Simulation summary

Experiment gives InGaO3 (β-Ga2O3 type, C2/m) a band gap of 3.3 eV (approximate). HSE06@PBE predicts that InGaO3 in R32 has a calculated direct band gap of 3.349 eV. PET-OMat-S (machine-learned potential) gives TaMoCo3Ni3 in Pm (-2.25% biaxial strain in the (001) plane, other dimensions held) an energy difference ΔE with respect to the unstrained lattice of 21.91 meV/atom and a ⟨σ∥⟩ (tension positive) of -13.97 GPa. LAK gives LiMnPO4 in P-421m (remark: not the ground state; doubtful: it includes the strain energy of another functional's geometry) a formation enthalpy of -2.5 eV per atom. PBEsol predicts that Gd2CuO4 in I4/mmm (remark: doubtful) has an electronic DOS in a window of about ±0.2 eV centered on the Fermi energy of 0.109 states/eV per atom and a spin polarization near EF of 10.19 %.